Computed values

Task: estimate the PBE0 result for BeSnPbSe3 (space group #11).
Answer: calculated band gap 1.61 eV

Task: estimate the PBEsol+D3 result for Zn3Si2GeP6 (space group #5).
Answer: calculated band gap 0.53 eV

Q: What does GAM give for L10 IrV?
A: The calculated band gap is 0.00 eV.

Task: estimate the WC result for Bi2Si3O9 (space group #176) (biaxial ε∥ = -0.75%, (10-10) plane).
Answer: calculated band gap 3.47 eV